Calculated properties

Crystal	Symmetry	System	Theory	Remark	Result
SiN2	#205	point defect C(N)	r²SCAN with HSE06 band edges	further charges may be stable	number of unpaired spins in charge state +1 2; number of unpaired spins in charge state 0 1; number of unpaired spins in charge state -1 0.00
CA2 (CaAl4O7)	#15	point defect V(Ca)×, Ca-rich	r²SCAN	-	defect formation energy 11.24 eV